Simulation summary

With r2SCAN, we obtain for a nanosheet of ordered W0.5Mo0.5STe (isotropic in-plane strain of +1.2%) an ionisation energy of 5.29 eV.
Calculations on a sheet of ZrSSe with PBEsol yield an ionisation energy of 5.78 eV.
Calculations on a nanosheet of AlIn4GaTe6 with r²SCAN+D4 (remark: doubtful) yield an ionisation energy of 5.58 eV.
With PBEsol, we obtain for a nanosheet of molybdic oxide (isotropic in-plane strain of +1%) an ionisation energy of 8.55 eV.
Calculations on a sheet of HfS2 (+1% uniaxial strain along a shortest lattice vector) with HSEsol yield an ionisation energy of 7.03 eV.
Calculations on a sheet of Sb2S3 (+4.8% uniaxial strain along a shortest lattice vector) with PBE yield an ionisation energy of 5.88 eV.
With PBEsol, we obtain for a sheet of HfSe2 (-0.5% biaxial strain in its plane) an ionisation energy of 6.33 eV.
With r2SCAN, we obtain for a nanosheet of gallium monotelluride an ionisation energy of 5.50 eV.
Calculations on a nanosheet of indium monobromide with RPBE yield an ionisation energy of 4.86 eV.
Calculations on a sheet of HfSSe with HSE06 yield an ionisation energy of 6.26 eV.
With PBE, we obtain for a nanosheet of GeBi2Te4 (uniaxial ΔL/L_0 = -0.8% along the in-plane direction orthogonal to a shortest lattice vector) (remark: doubtful: the k-points may have missed a band edge, or a crossing of bands) an ionisation energy of 5.17 eV.
Calculations on a nanosheet of GeSb2SeTe3 (uniaxial strain of +1% parallel to the shortest primitive vector, no Poisson relaxation) with PBE (remark: doubtful) yield an ionisation energy of 4.95 eV.
Calculations on a nanosheet of ordered As2Se1.5S1.5 with PBEsol (remark: doubtful: it relaxed to a cell whose proportions differ from the given one's by over 8%) yield an ionisation energy of 5.36 eV.
Calculations on a nanosheet of ordered WS1.5Se0.5 with RPBE (remark: doubtful) yield an ionisation energy of 5.63 eV.
Calculations on a sheet of YCl3 (on the lattice of InCl3) with rSCAN yield an ionisation energy of 8.67 eV.
Calculations on a nanosheet of PbBrI with PBE (remark: doubtful) yield an ionisation energy of 6.86 eV.
Calculations on a nanosheet of WSeTe (isotropic in-plane strain of -2%) with PBE0@PBE (remark: doubtful) yield an ionisation energy of 5.84 eV.
Calculations on a nanosheet of ordered Sn0.5Ge0.5S2 (uniaxial ΔL/L_0 = -2% along the in-plane direction orthogonal to a shortest lattice vector) with PBE yield an ionisation energy of 6.53 eV.
Calculations on a nanosheet of HfSn3S8 (isotropic in-plane strain of +1%) with HSE06@PBE yield an ionisation energy of 7.43 eV.
Calculations on a nanosheet of GeCrTe3 (isotropic in-plane strain of +1.2%) with PBE yield an ionisation energy of 5.10 eV.
Calculations on a nanosheet of ordered W0.5Mo0.5Te2 (isotropic in-plane strain of +1.2%) with HSE03 yield an ionisation energy of 5.05 eV.
With PBE+D3(BJ), we obtain for a nanosheet of BiSbSe3 (isotropic in-plane strain of +4%) (remark: doubtful) an ionisation energy of 5.83 eV.
With vdW-DF-cx, we obtain for a sheet of SnO (+1% biaxial strain in its plane) an ionisation energy of 5.53 eV.
With r2SCAN, we obtain for a nanosheet of AgP2BiTe6 (remark: doubtful) an ionisation energy of 5.50 eV.